Simulation summary

We ran r2SCAN+rVV10 on the etch step (*Ge)2(*GeH)Ge(OH) + HF(g) → (*Ge)2GeF(OH) + *GeH2 (HF breaking the Ge-Ge dimer bond) on Ge(100)-2×1 with each dimer capped by one OH and one H and all OH aligned along one side of the row (at the Ge that starts bonded to O at 1.80, Ge at 2.44, Ge at 2.45 and Ge at 2.51 Å, whose 2.51 Å bond breaks, 1.28 nm² cell) and found that its Ge-F distance at the transition state (a bond that the reaction forms) is 2.37 Å, its Ge-H distance at the transition state (a bond that the reaction forms) is 2.08 Å, its fluorine–hydrogen separation in the transition state for the bond that breaks is 1.00 Å and its TS bond distance of the Ge–Ge bond cleaved in the reaction is 3.45 Å.